{"compound": "c-diindium trioxide", "system": "missing O atom, charge +1, spin 1/2, about C1 symmetry, nucleus: In with 6 O at 2.12 to 2.23 Å, 6.75 Å from the atom with the most spin", "method": "HSE06", "remark": "probably depends on the cell's size; the isotropic part lacks core polarization", "principal ¹¹⁵In hyperfine value (smallest in size) [MHz]": 153, "principal ¹¹⁵In hyperfine value (middle in size) [MHz]": 154, "principal ¹¹⁵In hyperfine value (largest in size) [MHz]": 157}